{"compound": "Sc-Nb-Ni compound ScNbNi2", "space_group": "Pm, no. 6", "method": "DFT (PBE)", "D(E) averaged from about 0.2 eV below to about 0.2 eV above EF [states/eV per atom]": 0.727, "mean Fermi speed [10⁵ m/s]": 2.067}
{"compound": "indium gallium aluminum arsenide (InGaAl8As10)", "space_group": "Cm, no. 8", "method": "DFT (PBE)", "computed E_gap [eV]": 1.19}
{"compound": "Mo2 S7 Se1 W2", "space_group": "P3m1, no. 156", "method": "GFN1-xTB (tight binding)", "remark": "doubtful: it relaxed to a cell whose proportions differ from the given one's by over 8%", "hole conductivity effective mass (directional harmonic mean) [m_0]": 0.803, "GH [GPa]": 31.19, "isotropic Young's modulus in the Voigt–Reuss–Hill (VRH) scheme [GPa]": 79.35, "second-order elastic constant C11 [GPa]": 174.2, "second-order elastic constant C12 [GPa]": 37.37}
{"compound": "HgCdSeTe", "space_group": "R3m", "system": "on the lattice of HgZnSeTe", "method": "PET-MAD-S 1.6+D3(BJ) (machine-learned potential)", "remark": "without LO-TO splitting", "ω_max(Γ) [cm⁻¹]": 198}
{"compound": "C1 Hf1 Se1 Zr1", "space_group": "R3m, no. 160", "system": "(0001) in-plane biaxial strain of +2.4%", "method": "DFT (PBE)", "remark": "doubtful", "mean Fermi speed [10⁵ m/s]": 4.958}
{"compound": "WPtS4", "space_group": "I-4", "method": "DFT (PBE)", "density [g/cc]": 5.101, "nearest-neighbor distance averaged over all atoms [Å]": 2.248, "length of lattice vector a [Å]": 6.540, "c [Å]": 7.718, "Pt-site bond length averaged over the 4 nearest neighbours [Å]": 2.330}
{"compound": "Nb1 Se2 Te2 Y1", "space_group": "P-6m2, no. 187", "method": "r2SCAN+D3(BJ)", "V/N [Å3/atom]": 27.4}
{"compound": "ordered Mg0.5Hg0.5S", "space_group": "R3m, no. 160", "method": "DFT-LDA", "remark": "without LO-TO splitting", "ω_max(Γ) [cm⁻¹]": 342}